compound & system & method & remark & result \\
\hline
Si(100)-p(2×2) with tilted dimers and no adsorbates & reaction Hf(NEtMe)4 → Hf(NEtMe)3* + NEtMe* (dissociative adsorption), 1.18 nm² supercell & rev-vdW-DF2//r2SCAN+rVV10 & not checked against measurements; other bonds change too & reaction energy relative to the separated reactants -3.36 eV \\
bare W(110) & reaction Hf(OiPr)4 → C12H27HfO4* + H* (by C-H scission; Hf(OiPr)4 = tetraisopropoxohafnium) at a full inhibitor layer of (dimethylamino)trimethylsilane (bound by SiMe3(NMe2) → SiC5H14N* + ½ H2; 2.0 per nm²), 1.48 nm² cell & optB88-vdW//r2SCAN+rVV10 & not checked against measurements; the inhibitors move aside, over an unknown barrier & reaction energy with the products still adsorbed, referenced to the separated reactants -0.35 eV \\
bare Pt(111) & reaction BuSH → C4H9S* + H* (by C-H scission; BuSH = butanethiol), 1.07 nm² cell & RPBE//r2SCAN+rVV10 & not checked against measurements; its electronic state is in doubt & ΔE$_{rxn}$ (separated reactants → adsorbed products, surface annealed) 0.07 eV \\
bare Cu(111) & reaction Ta(NMe2)5 → C10H29N5Ta* + H* (by C-H scission; Ta(NMe2)5 = pentakis(dimethylamido)tantalum) at a full inhibitor layer of acetylacetone (enol) (bound by Hacac → C5H7O2* + ½ H2; 2.7 per nm²), less one molecule per cell,, 1.48 nm² cell & r2SCAN+rVV10 & not checked against measurements; a product has no bond to the surface, and might desorb; the inhibitors move aside, over an unknown barrier & reaction energy with the products still adsorbed, referenced to the separated reactants -0.45 eV \\
reaction Al(CH3CH(CH2)CH3)(N(CH3)2)* → Al(N(CH3)2)* + CH3CH(CH2)CH3* on Al-terminated Al3Ti(110) & - & RPBE//rev-vdW-DF2 & this method puts whole depositions too far uphill & ΔE of reaction with adsorbates at infinite separation 0.88 eV \\
hydrogen loss from adsorbed SiHCl (SiHCl* → SiCl* + H*) on the Ni/Si-terminated NiSi(010) slab with bulk axes b < a < c & - & optB88-vdW//rev-vdW-DF2 & not checked against measurements & ΔE of reaction with adsorbates at infinite separation -0.29 eV \\
otherwise clean Si(001)-2×1 with one Ge atom replacing the atom at the nearest equivalent top site not bonded to the site & reaction PH2* → PH* + H* (decomposition of an adsorbed fragment; the group's H moves to a surface Si atom that is two bonds from its site, and its P atom bonds to a surface Ge atom that is two bonds from its site) at the two atoms of one dimer (Si-PH2 and Si-H), 2.36 nm² supercell & rev-vdW-DF2//r2SCAN+rVV10 & not checked against measurements; a bare dimer is flat rather than buckled in some state; its electronic state is in doubt & energy of reaction 0.22 eV \\
the reaction TiCl2* → TiCl* + Cl* on Si-terminated C49-TiSi2(021) (axes a < c < b) & - & r2SCAN+rVV10//rev-vdW-DF2 & this method puts whole depositions too far uphill & ΔE of reaction with adsorbates at infinite separation -0.40 eV \\
H loss from Mo(N(CH$_{3}$)$_{2}$)4* to give Mo(CH$_{3}$NCH$_{2}$)(N(CH$_{3}$)$_{2}$)3* and H* on Mo(110) in the presence of 24.0 B adatoms per nm² & supercell area of 1.75 nm² & optB88-vdW//rev-vdW-DF2 & this method puts whole depositions too far uphill; the search may have missed a lower arrangement of the layer & ΔE of reaction with adsorbates at infinite separation -1.13 eV \\
WCl$_{6}$* → WCl$_{5}$* + Cl* on the Si-terminated tetragonal WSi$_{2}$(112) surface & - & optB88-vdW//rev-vdW-DF2 & this method puts whole depositions too far uphill & ΔE of reaction with adsorbates at infinite separation -1.46 eV \\
SiOCH, modeled as methylated amorphous SiO$_{2}$ with 2.8 Si-CH$_{3}$ and 1.4 OH per nm² & reaction O-H* + SiH4 → O-SiH3* + H2, surface cell area 1.45 nm² & HSE06-D3(BJ)//r2SCAN+rVV10 & not checked against measurements; one patch of a glass that a learned potential made; the slab may have a lower form & reaction energy with the products still adsorbed, referenced to the separated reactants -1.00 eV; energy of the separated products relative to the separated reactants -0.94 eV; by-product desorption energy 0.06 eV \\
reaction Mo(C6H6)* → Mo(cyclo[CCHCHCHCHCH])* + H* on Si-terminated Mo3Si(110) & - & r2SCAN+rVV10//rev-vdW-DF2 & this method puts whole depositions too far uphill & ΔE of reaction with adsorbates at infinite separation 0.52 eV \\
amorphous Si$_{3}$N$_{4}$ with 4.3 × 10¹⁴ F/cm² and 4.3 × 10¹⁴ NH/cm² & etch step F2(g) → F (on a further H) + F (on a further N), with the surface's N-H parted, which frees HF (the first reaction of F2 near the Si-N back bond of (*N)SiF3; once the site has reacted with 2 HF), at a site with one Si that starts bonded to F at 1.57, F at 1.58, F at 1.58 and N at 1.67 Å, 1.16 nm² cell & RPBE//r2SCAN+rVV10 & not checked against measurements; its edge-sharing tetrahedra may be unusually reactive; one patch of a glass that a learned potential made; one site of one small amorphous model; the surface is metastable, as it has a lower form & reaction energy from separated reactants to product -0.86 eV \\
reaction Ir(cod)(Cp)* + H* → Ir(cod)* + CpH* on Ir(211) & cod: 1,5-cyclooctadiene & optB88-vdW//rev-vdW-DF2 & this method puts whole depositions too far uphill & ΔE of reaction with adsorbates at infinite separation -3.30 eV \\
reaction Ti(CH3CH(CH3)O)3(NH3)* → Ti(CH3CH(CH3)OH)(CH3CH(CH3)O)2(NH2)* on N/Ti-terminated TiN(100) & - & r2SCAN+rVV10//rev-vdW-DF2 & this method puts whole depositions too far uphill & ΔE of reaction with adsorbates at infinite separation 0.48 eV \\
bare Ge(100), with buckled dimers (p(2×2)) & reaction GeCl4 → GeCl3* + Cl*, 1.28 nm² cell & HSE06-D3(BJ)//r2SCAN+rVV10 & not checked against measurements & reaction energy with the products still adsorbed, referenced to the separated reactants -2.66 eV \\